| Compound | Symmetry | Case | Theory | Volume [Å³ per atom] |
|---|---|---|---|---|
| orthorhombic TaMo5 | Cmmm | - | r2SCAN+SOC | 16 |
| L21 ScPd2In | - | - | PET-OMAD-S (machine-learned potential) | 17 |
| orthorhombic Ni2TaAl3 | Cmmm | - | PBEsol | 14 |
| tetragonal CsMg4PAs2 | P4/mmm | at 4.5 gigapascals | LDA | 22 |